DFT results

MoWTe4 (No. 8), nanosheet, 1-layer slab by PBE+D3(BJ) -> CBM depth below vacuum 3.58 eV
gamma-tin difluoride, (001) slab, 10.2 Å thick layer by DFT-PBE -> CBM depth below vacuum 2.30 eV
Al2GaInN4 (No. 8), (010) slab, 4.8 Å thick layer by DFT (LDA) -> CBM depth below vacuum 4.53 eV
magnesium metagermanate ilmenite, (11-20) slab, 9.8 Å thick layer by DFT-PBE -> CBM depth below vacuum 4.12 eV
LiCoO2 (P63mc), (11-20) surface, 7.1 Å film by revTPSS -> CBM depth below vacuum 4.40 eV
BAlSb2 (No. 160), (11-20) slab, 8.1 Å thick layer by DFT (LDA) -> CBM depth below vacuum 4.52 eV
w-boron nitride, (11-20) slab, 5.1 Å thick layer by HSE06@PBE -> CBM depth below vacuum 2.04 eV; vs expt.: BN (cubic, F-43m): electron affinity -0.3 eV
CaFCl (P3m1), sheet, 1 layer by DFT (LDA) (remark: doubtful) -> CBM depth below vacuum 3.27 eV